[HISS + one-dimensional multiphonon theory with HSE06 coupling] 4H-SiC, Sc–As defect pair (ScSi–AsSi), on the hexagonal site of Si and the quasi-cubic site of Si, net spin 1 μB at charge +1 and 0 μB at charge 0 (remark: such values missed their lab check badly, and real capture can be far faster): direct multiphonon capture cross-section at 300 K (hole capture at charge 0) = 1.7e-14 cm²
[r²SCAN + one-dimensional multiphonon theory with HSE06 coupling] Si, S–Au defect pair (SSi–AuSi), net spin 1 μB at charge 0 and 0 μB at charge -1 (remark: such values missed their lab check badly, and real capture can be far faster): direct multiphonon capture cross-section at 300 K (electron capture at charge 0) = 2.9e-16 cm²
[HISS + one-dimensional multiphonon theory with HSE06 coupling] tetragonal rutile SnO2, Bi atom occupying a Sn lattice site (BiSn), net spin 1 μB at charge 0 and 0 μB at charge -1 (remark: near or past the s-wave limit, so it only shows fast capture; such values missed their lab check badly, and real capture can be far faster): direct multiphonon capture cross-section at 300 K (electron capture at charge 0) = 2e-13 cm²
[HISS + one-dimensional multiphonon theory with HSE06 coupling] β-Ga2O3 (C2/m), Au atom occupying a Ga lattice site (AuGa), on the Ga site with 6 O neighbours at a mean 2.00 Å, net spin 0 μB at charge +2 and 1 μB at charge +1 (remark: from an extrapolated curve; other routes probably dominate; depends on where the coupling is taken; such values missed their lab check badly, and real capture can be far faster): direct multiphonon capture cross-section at 300 K (electron capture at charge +2) = 1.7e-22 cm²
[HSE06 + one-dimensional multiphonon theory] monoclinic HfO2 (P21/c), Si–C defect pair (SiHf–CO), on the O site with 4 Hf neighbours at a mean 2.20 Å, net spin 0 μB at charge +2 and 1 μB at charge +1, in a metastable form at charge +2 (remark: it has rearranged away from the named sites; one charge is never the lowest (negative U); the host also self-traps holes; such values missed their lab check badly, and real capture can be far faster): direct multiphonon capture cross-section at 300 K (hole capture at charge +1) = 4.6e-21 cm², direct multiphonon capture cross-section at 150 K (hole capture at charge +1) = 1.3e-22 cm², direct multiphonon capture cross-section at 450 K (hole capture at charge +1) = 4.4e-20 cm², direct multiphonon capture coefficient at 300 K (hole capture at charge +1) = 3e-14 cm³/s, activation energy of the capture cross-section near 300 K (hole capture at charge +1) = 0.14 eV
[r²SCAN + one-dimensional multiphonon theory with HSE06 coupling] rutile TiO2 (P42/mnm), Os atom occupying a Ti lattice site (OsTi), net spin 1 μB at charge -1 and 0 μB at charge -2 (remark: the spin is unsure; depends on the cell's size; other routes probably dominate; such values missed their lab check badly, and real capture can be far faster): direct multiphonon capture cross-section at 300 K (electron capture at charge -1) = 1.3e-18 cm²
[HSE06 + one-dimensional multiphonon theory] GaN, vacancy–B defect pair (VN–BGa), net spin 0 μB at charge +3 and 1 μB at charge +2 (remark: one charge is never the lowest (negative U); from an extrapolated curve; other routes probably dominate; such values missed their lab check badly, and real capture can be far faster): direct multiphonon capture cross-section at 300 K (electron capture at charge +3) = 2.7e-17 cm², direct multiphonon capture cross-section at 150 K (electron capture at charge +3) = 2.4e-18 cm², direct multiphonon capture cross-section at 450 K (electron capture at charge +3) = 2.1e-16 cm², direct multiphonon capture coefficient at 300 K (electron capture at charge +3) = 7.2e-10 cm³/s, activation energy of the capture cross-section near 300 K (electron capture at charge +3) = 0.12 eV
[DD-r²SCAN + one-dimensional multiphonon theory with HSE06 coupling] wurtzite ZnO (P63mc), S on O's site next to a vacancy of O, net spin 1 μB at charge +1 and 0 μB at charge 0 (remark: one charge is never the lowest (negative U); other routes probably dominate; such values missed their lab check badly, and real capture can be far faster): direct multiphonon capture cross-section at 300 K (hole capture at charge 0) = 2.5e-19 cm²
[DD-r²SCAN + one-dimensional multiphonon theory with HSE06 coupling] Ge, C–Bi defect pair (CGe–BiGe), net spin 1 μB at charge 0 and 0 μB at charge -1 (remark: from an extrapolated curve; such values missed their lab check badly, and real capture can be far faster): direct multiphonon capture cross-section at 300 K (electron capture at charge 0) = 4.9e-14 cm²
[HSE06 + one-dimensional multiphonon theory] AlN, Co atom occupying an Al lattice site (CoAl), net spin 4 μB at charge 0 and 3 μB at charge -1 (remark: from an extrapolated curve; other routes probably dominate; depends on where the coupling is taken; such values missed their lab check badly, and real capture can be far faster): direct multiphonon capture cross-section at 300 K (hole capture at charge -1) = 8.4e-21 cm², direct multiphonon capture cross-section at 150 K (hole capture at charge -1) = 1.1e-20 cm², direct multiphonon capture cross-section at 450 K (hole capture at charge -1) = 1.3e-20 cm², direct multiphonon capture coefficient at 300 K (hole capture at charge -1) = 7.8e-14 cm³/s, activation energy of the capture cross-section near 300 K (hole capture at charge -1) = 0.01 eV
[r²SCAN + one-dimensional multiphonon theory with HSE06 coupling] α-Al2O3 (R-3c), Tc atom occupying an Al lattice site (TcAl), net spin 1 μB at charge -1 and 0 μB at charge -2 (remark: a lower electronic state was found; such values missed their lab check badly, and real capture can be far faster): direct multiphonon capture cross-section at 300 K (electron capture at charge -1) = 3.1e-18 cm²
[r²SCAN + one-dimensional multiphonon theory with HSE06 coupling] zinc-blende GaAs (F-43m), Ga on As's site next to a vacancy of As, net spin 1 μB at charge 0 and 0 μB at charge -1, in a metastable form at charge -1 (remark: from an extrapolated curve; other routes probably dominate; such values missed their lab check badly, and real capture can be far faster): direct multiphonon capture cross-section at 300 K (hole capture at charge -1) = 6.1e-15 cm²
[DD-r²SCAN + one-dimensional multiphonon theory with HSE06 coupling] zircon-type ZrSiO4, Si vacancy defect (VSi), net spin 1 μB at charge -1 and 0 μB at charge -2, in a metastable form at charge -1 (remark: one charge is never the lowest (negative U); from an extrapolated curve; other routes probably dominate; depends on where the coupling is taken; such values missed their lab check badly, and real capture can be far faster): direct multiphonon capture cross-section at 300 K (hole capture at charge -2) = 3.5e-19 cm²
[r²SCAN + one-dimensional multiphonon theory with HSE06 coupling] MgO, H interstitial (H_{i}), net spin 1 μB at charge 0 and 0 μB at charge -1 (remark: one charge is never the lowest (negative U); such values missed their lab check badly, and real capture can be far faster): direct multiphonon capture cross-section at 300 K (electron capture at charge 0) = 5.2e-14 cm²
[HISS + one-dimensional multiphonon theory with HSE06 coupling] rhombohedral LaAlO3 (R-3c), Co on Al's site, net spin 0 μB at charge 0 and 1 μB at charge -1, in a metastable form at charge -1 (remark: a lower electronic state was found; a real capture probably passes through an excited state; other routes probably dominate; such values missed their lab check badly, and real capture can be far faster): direct multiphonon capture cross-section at 300 K (hole capture at charge -1) = 3.2e-23 cm²
[HSE06 + one-dimensional multiphonon theory] zinc-blende CdTe (F-43m), vacancy of Cd, net spin 1 μB at charge -1 and 0 μB at charge -2 (remark: one charge is never the lowest (negative U); from an extrapolated curve; near or past the s-wave limit, so it only shows fast capture; such values missed their lab check badly, and real capture can be far faster): direct multiphonon capture cross-section at 300 K (hole capture at charge -2) = 9e-14 cm², direct multiphonon capture cross-section at 450 K (hole capture at charge -2) = 1.9e-13 cm², direct multiphonon capture coefficient at 300 K (hole capture at charge -2) = 1.2e-06 cm³/s, activation energy of the capture cross-section near 300 K (hole capture at charge -2) = 0.06 eV